| Crystal | Symmetry | Method | Result |
|---|---|---|---|
| RhTeI | P21/m | r2SCAN+rVV10 | distance between the nearest rhodium and tellurium atoms 2.59 Å; distance between the nearest rhodium and iodine atoms 2.77 Å |
| Au2InGeTe4 | I-4 | r2SCAN+rVV10 | distance between the nearest gold and tellurium atoms 2.72 Å; distance between the nearest germanium and tellurium atoms 2.76 Å; distance between the nearest indium and tellurium atoms 2.82 Å |
| Tl5Te2Cl | I4/mcm | r2SCAN+rVV10 | distance between the nearest thallium and chlorine atoms 3.16 Å; distance between the nearest thallium and tellurium atoms 3.19 Å |
| FeRuRh4 | Pmmm | r²SCAN | nearest-neighbour Rh–Rh distance 2.62 Å; distance between the nearest iron and rhodium atoms 2.65 Å; distance between the nearest ruthenium and rhodium atoms 2.66 Å |
| YScPd14 | P4/mmm | r²SCAN | nearest-neighbour Pd–Pd distance 2.77 Å; distance between the nearest scandium and palladium atoms 2.81 Å; distance between the nearest yttrium and palladium atoms 2.81 Å |
| RbAuBr2Cl | I4/mmm | r2SCAN+rVV10 | distance between the nearest gold and chlorine atoms 2.32 Å; distance between the nearest gold and bromine atoms 2.49 Å; distance between the nearest rubidium and bromine atoms 3.80 Å |
| CoAlO3 | R-3 | r2SCAN+U | distance between the nearest aluminum and oxygen atoms 1.85 Å; distance between the nearest cobalt and oxygen atoms 1.91 Å |
| Zr3Pt2AuZn3 | P-62m | r²SCAN | distance between the nearest gold and zinc atoms 2.63 Å; distance between the nearest platinum and zinc atoms 2.67 Å; distance between the nearest zirconium and platinum atoms 2.81 Å |
| Cd5TeS4 | P3m1 | r2SCAN+rVV10 | distance between the nearest cadmium and sulfur atoms 2.52 Å; distance between the nearest cadmium and tellurium atoms 2.74 Å |
| CoIr2Zn | R3m | r²SCAN | distance between the nearest cobalt and iridium atoms 2.58 Å; distance between the nearest iridium and zinc atoms 2.66 Å |
| LaAu2ZnGe | I-4m2 | r²SCAN | distance between the nearest gold and germanium atoms 2.58 Å; distance between the nearest gold and zinc atoms 2.58 Å; distance between the nearest lanthanum and gold atoms 3.41 Å |
| SrScIr4 | F-43m | r²SCAN | nearest-neighbour Ir–Ir distance 2.65 Å; distance between the nearest scandium and iridium atoms 3.12 Å; distance between the nearest strontium and iridium atoms 3.12 Å |
| Ba2AgSb3 | Fmmm | r2SCAN+rVV10 | distance between the nearest silver and antimony atoms 2.69 Å; distance between the nearest barium and antimony atoms 3.47 Å |
| ScZrPd6 | P4/mmm | r²SCAN | nearest-neighbour Pd–Pd distance 2.81 Å; distance between the nearest zirconium and palladium atoms 2.81 Å; distance between the nearest scandium and palladium atoms 2.82 Å |
| LaIrSiP | P4/nmm | r²SCAN | distance between the nearest silicon and phosphorus atoms 2.23 Å; distance between the nearest iridium and silicon atoms 2.39 Å; distance between the nearest lanthanum and phosphorus atoms 2.99 Å |
| Hf3Zr3FeGa2 | P-62m | r²SCAN | distance between the nearest zirconium and iron atoms 2.58 Å; distance between the nearest hafnium and gallium atoms 2.91 Å |
| Fe4Ni5Pd2 | C2/m | r²SCAN | distance between the nearest iron and nickel atoms 2.36 Å; distance between the nearest iron and palladium atoms 2.53 Å |
| Nb12PtZn3 | Pmmm | r²SCAN | nearest-neighbour Nb–Nb distance 2.50 Å; distance between the nearest niobium and platinum atoms 2.86 Å; distance between the nearest niobium and zinc atoms 2.87 Å |
| TiMn3 | Cm | r²SCAN | nearest-neighbour Mn–Mn distance 2.37 Å; distance between the nearest titanium and manganese atoms 2.75 Å |
| NbNi6Al | P-6m2 | r²SCAN | nearest-neighbour Ni–Ni distance 2.44 Å; distance between the nearest niobium and nickel atoms 2.54 Å; distance between the nearest nickel and aluminum atoms 2.54 Å |
| La3Ir4Al7 | C2/m | r²SCAN | distance between the nearest iridium and aluminum atoms 2.49 Å; distance between the nearest lanthanum and iridium atoms 2.99 Å |
| MgPd3P | P21/c | r²SCAN | distance between the nearest palladium and phosphorus atoms 2.31 Å; distance between the nearest magnesium and palladium atoms 2.67 Å |
| Sr2MnAsO6 | I4/m | r2SCAN+U | distance between the nearest arsenic and oxygen atoms 1.80 Å; distance between the nearest manganese and oxygen atoms 1.93 Å; distance between the nearest strontium and oxygen atoms 2.62 Å |
| Li6MnFe3(PO4)6 | P1 | r2SCAN+U | distance between the nearest phosphorus and oxygen atoms 1.51 Å; distance between the nearest iron and oxygen atoms 1.90 Å; distance between the nearest manganese and oxygen atoms 1.91 Å; distance between the nearest lithium and oxygen atoms 1.93 Å |
| AlAmTaO5 | C2/c | r²SCAN | distance between the nearest aluminum and oxygen atoms 1.76 Å; distance between the nearest tantalum and oxygen atoms 1.95 Å; distance between the nearest americium and oxygen atoms 2.44 Å |
| Ba6ZnIn3 | P21/m | r²SCAN | nearest-neighbour In–In distance 3.36 Å; distance between the nearest barium and zinc atoms 3.39 Å; distance between the nearest barium and indium atoms 3.46 Å |
| Sr2YCu2FeO7 | Ima2 | r2SCAN+U | distance between the nearest iron and oxygen atoms 1.87 Å; distance between the nearest copper and oxygen atoms 1.92 Å; distance between the nearest yttrium and oxygen atoms 2.36 Å; distance between the nearest strontium and oxygen atoms 2.47 Å |
| Mg8Zn2Ga3 | Cmmm | r²SCAN | distance between the nearest magnesium and zinc atoms 2.74 Å; distance between the nearest magnesium and gallium atoms 2.80 Å |
| TmAuIn | P-62m | r²SCAN | distance between the nearest gold and indium atoms 2.80 Å; distance between the nearest thulium and gold atoms 3.04 Å |
| V2MoMn3 | P4/mmm | r²SCAN | distance between the nearest vanadium and manganese atoms 2.57 Å; distance between the nearest molybdenum and manganese atoms 2.64 Å |
| RbCuAuCl6 | P1 | r2SCAN+U+rVV10 | distance between the nearest copper and chlorine atoms 2.20 Å; distance between the nearest gold and chlorine atoms 2.27 Å; distance between the nearest rubidium and chlorine atoms 3.26 Å |
| NaPb2VF8 | P-1 | r2SCAN+U | distance between the nearest vanadium and fluorine atoms 1.93 Å; distance between the nearest sodium and fluorine atoms 2.20 Å; distance between the nearest lead and fluorine atoms 2.36 Å |